DFT results

Al2NiZnZr2 (C2/m), (001) plane strained biaxially by -2%
functional: PET-OMAD-S (machine-learned potential)
elastic strain energy: 8.736 meV/atom
mean in-plane stress σ_∥ (positive = tensile): -4.200 GPa

O4ScTa (Cmc21), uniaxial strain ε = +1.5% along [010]
functional: GGA-PBEsol
elastic strain energy: 0.602 meV/atom
applied uniaxial stress (σ > 0 for tension): 1.137 GPa

GeO4Si (Cmmm), under biaxial strain of +3% in the (001) plane, other dimensions fixed
functional: PET-OMat-S+D3(BJ) (machine-learned potential)
elastic strain energy: 21.83 meV/atom
mean in-plane stress σ_∥ (positive = tensile): 12.11 GPa

CuIn2LiSe4 (I-4), under biaxial strain of -3.6% in the (001) plane, other dimensions fixed
functional: PET-OMAD-S (machine-learned potential)
elastic strain energy: 20.73 meV/atom
mean in-plane stress σ_∥ (positive = tensile): -4.034 GPa

Bi4SSe2Te3 (Pm), uniaxial strain ε = -1% along [001]
functional: PET-MAD-S 1.6+D3(BJ) (machine-learned potential)
elastic strain energy: 0.232 meV/atom
applied uniaxial stress (σ > 0 for tension): -0.255 GPa

rock salt HLi, uniaxial strain ε = -1% along [111]
functional: PET-MAD-S 1.6+D3(BJ) (machine-learned potential)
elastic strain energy: 0.276 meV/atom
applied uniaxial stress (σ > 0 for tension): -1.135 GPa

HgTe4Zn3 (Amm2), uniaxial strain ε = -1% along [010]
functional: Stillinger-Weber (force field)
elastic strain energy: 0.513 meV/atom
applied uniaxial stress (σ > 0 for tension): -0.556 GPa

MoSeTe (P63mc), under biaxial strain of +1.6% in the (0001) plane, other dimensions fixed
functional: LDA
elastic strain energy: 6.607 meV/atom
mean in-plane stress σ_∥ (positive = tensile): 3.083 GPa

SnGeSi6O16 (C2), +1% biaxial strain in the (010) plane
functional: rigid-ion Morse (force field)
elastic strain energy: 0.240 meV/atom
mean in-plane stress σ_∥ (positive = tensile): 0.246 GPa

MgO8Zn7 (Cm), +3% strain along [100], no Poisson relaxation
functional: PET-OMat-S+D3(BJ) (machine-learned potential)
elastic strain energy: 6.635 meV/atom
applied uniaxial stress (σ > 0 for tension): 5.742 GPa

Sb4Se3Te3 (Pmn21), -1% biaxial strain in the (010) plane
functional: PET-MAD-S 1.6+D3(BJ) (machine-learned potential)
elastic strain energy: 1.042 meV/atom
mean in-plane stress σ_∥ (positive = tensile): -0.532 GPa

NbW6 (Fmmm), uniaxial strain ε = -2% along [100]
functional: PET-MAD-S 1.6 (machine-learned potential)
elastic strain energy: 6.136 meV/atom
applied uniaxial stress (σ > 0 for tension): -6.071 GPa

O6Pb2SnTi (Fm-3m), uniaxial strain ε = +2% along [110]
functional: GGA-PBEsol
elastic strain energy: 1.874 meV/atom
applied uniaxial stress (σ > 0 for tension): 2.872 GPa

HgSSeZn (P3m1), (0001) plane strained biaxially by +0.8%
functional: GGA-PBEsol
elastic strain energy: 0.829 meV/atom
mean in-plane stress σ_∥ (positive = tensile): 0.765 GPa

Hf2ZrNbO8 (Pmm2), +1% uniaxial strain along [100]
functional: GGA-PBEsol
elastic strain energy: 0.824 meV/atom
applied uniaxial stress (σ > 0 for tension): 2.659 GPa

B2 MoTa, (111) plane strained biaxially by +0.5%
functional: SevenNet-l3i5 (machine-learned potential)
elastic strain energy: 0.654 meV/atom
mean in-plane stress σ_∥ (positive = tensile): 1.236 GPa

C2HfSi (P63mc), under biaxial strain of +1.5% in the (0001) plane, other dimensions fixed
functional: PET-OMAD-S (machine-learned potential)
elastic strain energy: 6.699 meV/atom
mean in-plane stress σ_∥ (positive = tensile): 5.314 GPa

B4 MgO, under biaxial strain of +2.25% in the (0001) plane, other dimensions fixed
functional: rigid-ion Morse (force field)
elastic strain energy: 10.36 meV/atom
mean in-plane stress σ_∥ (positive = tensile): 5.809 GPa

Sr2MnS4 (I4/mmm), +3.6% biaxial strain in the (001) plane, other dimensions held
functional: PET-OMat-S (machine-learned potential)
elastic strain energy: 19.66 meV/atom
mean in-plane stress σ_∥ (positive = tensile): 3.476 GPa

wurtzite InAs (P63mc), +0.5% biaxial strain in the (0001) plane
functional: r²SCAN
elastic strain energy: 0.500 meV/atom
mean in-plane stress σ_∥ (positive = tensile): 0.623 GPa

Ca3F8Pb (Cmmm), (001) plane strained biaxially by -1.5%
functional: GGA-PBEsol
elastic strain energy: 2.664 meV/atom
mean in-plane stress σ_∥ (positive = tensile): -2.064 GPa

GaInPSb (Pmm2), (001) plane strained biaxially by -1.6%
functional: GGA-PBE
elastic strain energy: 4.003 meV/atom
mean in-plane stress σ_∥ (positive = tensile): -1.389 GPa

Ge3Si (P3m1), uniaxial strain ε = -2.4% along [1-100]
functional: Tersoff (force field)
elastic strain energy: 5.773 meV/atom
applied uniaxial stress (σ > 0 for tension): -3.497 GPa

zircon-type O4PSc, uniaxial strain ε = +0.75% along [110]
functional: GGA-PBEsol
elastic strain energy: 0.093 meV/atom
applied uniaxial stress (σ > 0 for tension): 0.846 GPa